formula; space group; theory; remark; result
Hf2ZrNi4Bi2Sb2; #121; r2SCAN+SOC; The undoped crystal's own electrons and holes change the coefficient by 10 μV/K or more up to 10¹⁸ per cm³ at 600 K and up to 10¹⁹ at 900 K, and the second set's often at heavier doping and lower temperature too. Those values, of which some even have their sign reversed, hang on the gap, and on giving electrons and holes the same relaxation time. HSE06 gives these bands a gap of 0.61 eV; "Seebeck coefficient along a at zero doping and T = 300 K 488 μV/K; Seebeck coefficient along a at zero doping and T = 600 K 213 μV/K; Seebeck coefficient along a at zero doping and T = 900 K 67 μV/K; intrinsic c-axis thermopower at 300 K -1126 μV/K; intrinsic c-axis thermopower at 600 K -621 μV/K; intrinsic c-axis thermopower at 900 K -399 μV/K"
Ca4BiAsO; #107; r2SCAN+SOC; -; "Seebeck coefficient at zero doping and T = 600 K -60 μV/K; Seebeck coefficient at zero doping and T = 900 K -49 μV/K"
MgSb2Te4; #166; HSE06+SOC; -; "Seebeck coefficient at zero doping and T = 300 K -322 μV/K; Seebeck coefficient at zero doping and T = 600 K -191 μV/K; Seebeck coefficient at zero doping and T = 900 K -176 μV/K"
Sr2Sn(Se4)(OH)6·6H2O; #2; r2SCAN+SOC; The undoped crystal's own electrons and holes change the coefficient by 10 μV/K or more up to 10¹⁸ per cm³ at 600 K and up to 10¹⁹ at 900 K, and the second set's often at heavier doping and lower temperature too. Those values, of which some even have their sign reversed, hang on the gap, and on giving electrons and holes the same relaxation time. r2SCAN usually makes a gap too narrow. HSE06 gives these bands a gap of 1.45 eV; "Seebeck coefficient at zero doping and T = 600 K -528 μV/K; Seebeck coefficient at zero doping and T = 900 K -388 μV/K"
SmAuSn; #186; HSE06 hybrid DFT; -; "Seebeck coefficient along a at zero doping and T = 300 K -12 μV/K; Seebeck coefficient along a at zero doping and T = 600 K -10 μV/K; Seebeck coefficient along a at zero doping and T = 900 K -5 μV/K; intrinsic c-axis thermopower at 300 K -41 μV/K; intrinsic c-axis thermopower at 600 K -60 μV/K; intrinsic c-axis thermopower at 900 K -66 μV/K"
Pt2NiGe; #69; r2SCAN+SOC; The undoped crystal's own electrons and holes change the coefficient by 10 μV/K or more up to 10²¹ per cm³ at 300 K, up to 10²¹ at 600 K and up to 10²¹ at 900 K, and the second set's often at heavier doping and lower temperature too. Those values, of which some even have their sign reversed, hang on the overlap, and on giving electrons and holes the same relaxation time. HSE06 gives these bands no gap; "Seebeck coefficient at zero doping and T = 300 K 24 μV/K; Seebeck coefficient at zero doping and T = 600 K 19 μV/K; Seebeck coefficient at zero doping and T = 900 K -9 μV/K"
Ca3Si2P4; #14; HSE06+SOC; -; Seebeck coefficient at zero doping and T = 900 K -271 μV/K
rutile PtO2; P42/mnm; r2SCAN+SOC; The undoped crystal's own electrons and holes change the coefficient by 10 μV/K or more up to 10²¹ per cm³ at 300 K, up to 10²¹ at 600 K and up to 10²¹ at 900 K, and the second set's often at heavier doping and lower temperature too. Those values, of which some even have their sign reversed, hang on the overlap, and on giving electrons and holes the same relaxation time. r2SCAN can close a real gap. HSE06 gives these bands a gap of 0.74 eV; "Seebeck coefficient along a at zero doping and T = 300 K -21 μV/K; Seebeck coefficient along a at zero doping and T = 600 K -36 μV/K; Seebeck coefficient along a at zero doping and T = 900 K -50 μV/K; intrinsic c-axis thermopower at 300 K -50 μV/K; intrinsic c-axis thermopower at 600 K -64 μV/K; intrinsic c-axis thermopower at 900 K -66 μV/K"
SrAgSeF; #129; r2SCAN+SOC; -; Seebeck coefficient at zero doping and T = 900 K -475 μV/K
Sr8Cu3In4N5; #71; r2SCAN+SOC; The undoped crystal's own electrons and holes change the coefficient by 10 μV/K or more up to 10²⁰ per cm³ at 300 K, up to 10²⁰ at 600 K and up to 10²¹ at 900 K, and the second set's often at heavier doping and lower temperature too. Those values, of which some even have their sign reversed, hang on the overlap, and on giving electrons and holes the same relaxation time. r2SCAN can close a real gap; "Seebeck coefficient along a at zero doping and T = 300 K -11 μV/K; Seebeck coefficient along a at zero doping and T = 600 K -4 μV/K; Seebeck coefficient along a at zero doping and T = 900 K 9 μV/K; Seebeck tensor component Sbb at 300 K without doping 67 μV/K; Seebeck tensor component Sbb at 600 K without doping 54 μV/K; Seebeck tensor component Sbb at 900 K without doping 24 μV/K"
Ag2HgGeSe3S; #8; r2SCAN+SOC; The undoped crystal's own electrons and holes change the coefficient by 10 μV/K or more up to 10¹⁹ per cm³ at 600 K and up to 10²⁰ at 900 K, and the second set's often at heavier doping and lower temperature too. Those values, of which some even have their sign reversed, hang on the gap, and on giving electrons and holes the same relaxation time. r2SCAN usually makes a gap too narrow. HSE06 gives these bands a gap of 0.82 eV; "S (undoped, third-best conducting axis, 300 K) -451 μV/K; S (undoped, third-best conducting axis, 600 K) -224 μV/K; S (undoped, third-best conducting axis, 900 K) -157 μV/K"
LaCuSe2; #14; HSE06+SOC; -; "intrinsic thermopower along the most conductive direction at 900 K 167 μV/K; Seebeck coeff. (intrinsic, 2nd most conductive direction, 900 K) -501 μV/K; S (undoped, third-best conducting axis, 900 K) 274 μV/K"
CeTi2O6; #15; r2SCAN+SOC; -; Seebeck coefficient at zero doping and T = 900 K 1021 μV/K
Rh2Se3; #60; r2SCAN+SOC; The undoped crystal's own electrons and holes change the coefficient by 10 μV/K or more up to 10²⁰ per cm³ at 300 K, up to 10²⁰ at 600 K and up to 10²¹ at 900 K, and the second set's often at heavier doping and lower temperature too. Those values, of which some even have their sign reversed, hang on the overlap, and on giving electrons and holes the same relaxation time. r2SCAN can close a real gap. HSE06 gives these bands a gap of 0.20 eV; "Seebeck coefficient along a at zero doping and T = 300 K -26 μV/K; Seebeck coefficient along a at zero doping and T = 600 K -14 μV/K; Seebeck coefficient along a at zero doping and T = 900 K 14 μV/K; Seebeck tensor component Sbb at 300 K without doping -11 μV/K; Seebeck tensor component Sbb at 600 K without doping -8 μV/K; Seebeck tensor component Sbb at 900 K without doping -20 μV/K"
Ca2ZnBi2; #36; r2SCAN+SOC; The undoped crystal's own electrons and holes change the coefficient by 10 μV/K or more up to 10¹⁹ per cm³ at 300 K, up to 10²⁰ at 600 K and up to 10²⁰ at 900 K, and the second set's often at heavier doping and lower temperature too. Those values, of which some even have their sign reversed, hang on the overlap, and on giving electrons and holes the same relaxation time. r2SCAN can close a real gap. HSE06 gives these bands no gap; "Seebeck coefficient at zero doping and T = 300 K -16 μV/K; Seebeck coefficient at zero doping and T = 600 K -20 μV/K; Seebeck coefficient at zero doping and T = 900 K -21 μV/K"
Ba4AsPO; #63; HSE06+SOC; -; "Seebeck coefficient along a at zero doping and T = 600 K -312 μV/K; Seebeck coefficient along a at zero doping and T = 900 K -319 μV/K; Seebeck tensor component Sbb at 600 K without doping -576 μV/K; Seebeck tensor component Sbb at 900 K without doping -437 μV/K; intrinsic c-axis thermopower at 600 K -322 μV/K; intrinsic c-axis thermopower at 900 K -319 μV/K"
Ag2HgSnTe2S2; #42; r2SCAN+SOC; The undoped crystal's own electrons and holes change the coefficient by 10 μV/K or more up to 10¹⁹ per cm³ at 300 K, up to 10²⁰ at 600 K and up to 10²⁰ at 900 K, and the second set's often at heavier doping and lower temperature too. Those values, of which some even have their sign reversed, hang on the overlap, and on giving electrons and holes the same relaxation time. r2SCAN can close a real gap. HSE06 gives these bands a gap of 0.29 eV; "intrinsic c-axis thermopower at 300 K -85 μV/K; intrinsic c-axis thermopower at 600 K -115 μV/K; intrinsic c-axis thermopower at 900 K -131 μV/K"
Cu2B2Se3S; C2; r2SCAN+SOC; -; Seebeck coefficient at zero doping and T = 900 K -274 μV/K
Cs2PdAs2; #63; r2SCAN+SOC; The undoped crystal's own electrons and holes change the coefficient by 10 μV/K or more up to 10¹⁹ per cm³ at 900 K, and the second set's often at heavier doping and lower temperature too. Those values hang on the gap, and on giving electrons and holes the same relaxation time. r2SCAN usually makes a gap too narrow. HSE06 gives these bands a gap of 1.40 eV; "Seebeck coefficient along a at zero doping and T = 600 K -783 μV/K; Seebeck coefficient along a at zero doping and T = 900 K -555 μV/K; Seebeck tensor component Sbb at 600 K without doping -809 μV/K; Seebeck tensor component Sbb at 900 K without doping -584 μV/K; intrinsic c-axis thermopower at 600 K 342 μV/K; intrinsic c-axis thermopower at 900 K 208 μV/K"
TmAgSi; P-62m; r2SCAN+SOC; The undoped crystal's own electrons and holes change the coefficient by 10 μV/K or more up to 10²¹ per cm³ at 300 K, up to 10²¹ at 600 K and up to 10²¹ at 900 K, and the second set's often at heavier doping and lower temperature too. Those values, of which some even have their sign reversed, hang on the overlap, and on giving electrons and holes the same relaxation time. r2SCAN can close a real gap. In the DFT code and without spin-orbit coupling, HSE06 gives these bands no gap; "Seebeck coefficient at zero doping and T = 300 K -15 μV/K; Seebeck coefficient at zero doping and T = 600 K -15 μV/K; Seebeck coefficient at zero doping and T = 900 K -7 μV/K"
CaBe2As2; #164; r2SCAN+SOC; The undoped crystal's own electrons and holes change the coefficient by 10 μV/K or more up to 10¹⁸ per cm³ at 900 K, and the second set's often at heavier doping and lower temperature too. Those values hang on the gap, and on giving electrons and holes the same relaxation time. r2SCAN usually makes a gap too narrow. HSE06 gives these bands a gap of 1.14 eV; "Seebeck coefficient at zero doping and T = 600 K -1 μV/K; Seebeck coefficient at zero doping and T = 900 K -34 μV/K"
Y3O3S; #148; r2SCAN+SOC; The undoped crystal's own electrons and holes change the coefficient by 10 μV/K or more up to 10¹⁸ per cm³ at 600 K and up to 10¹⁹ at 900 K, and the second set's often at heavier doping and lower temperature too. Those values, of which some even have their sign reversed, hang on the gap, and on giving electrons and holes the same relaxation time. r2SCAN usually makes a gap too narrow. HSE06 gives these bands a gap of 1.39 eV; "Seebeck coefficient along a at zero doping and T = 600 K -584 μV/K; Seebeck coefficient along a at zero doping and T = 900 K -420 μV/K; intrinsic c-axis thermopower at 600 K -625 μV/K; intrinsic c-axis thermopower at 900 K -434 μV/K"
Ca2BiF; P21/c; r2SCAN+SOC; The undoped crystal's own electrons and holes change the coefficient by 10 μV/K or more up to 10¹⁸ per cm³ at 900 K, and the second set's often at heavier doping and lower temperature too. Those values hang on the gap, and on giving electrons and holes the same relaxation time. r2SCAN usually makes a gap too narrow; "intrinsic thermopower along the most conductive direction at 600 K 223 μV/K; intrinsic thermopower along the most conductive direction at 900 K 172 μV/K; Seebeck coeff. (intrinsic, 2nd most conductive direction, 600 K) 111 μV/K; Seebeck coeff. (intrinsic, 2nd most conductive direction, 900 K) 152 μV/K; S (undoped, third-best conducting axis, 600 K) -835 μV/K; S (undoped, third-best conducting axis, 900 K) -765 μV/K"
FeP4; #20; r2SCAN+SOC; The undoped crystal's own electrons and holes change the coefficient by 10 μV/K or more up to 10¹⁸ per cm³ at 900 K, and the second set's often at heavier doping and lower temperature too. Those values hang on the gap, and on giving electrons and holes the same relaxation time. r2SCAN usually makes a gap too narrow. HSE06 gives these bands a gap of 1.81 eV; "Seebeck coefficient at zero doping and T = 600 K -173 μV/K; Seebeck coefficient at zero doping and T = 900 K -147 μV/K"